{"formula": "reduced-density amorphous InGaZnO4 (ρ = 5.53 g cm⁻³)", "case": "In atom (with a share of the trapped electrons; neighbours O at 2.10, 2.17, 2.23 and 2.36 Å; nearest metal In at 2.80 Å; 4.63 Å from the defect) at interstitial H (charge -1; as a hydroxyl; nearest metals Ga at 2.4 Å, In at 2.6 Å, In at 2.8 Å, Ga at 2.8 Å and In at 2.8 Å)", "xc": "r2SCAN", "remark": "a learned potential made the glass; the structure isn't a minimum in HSE06; metals trap two of the electrons, and in HSE06 such forms are almost never as stable as charge +1; includes a lasting rearrangement of the glass", "sphere-projected s population difference for the same atom (defective minus defect-free)": 0.11}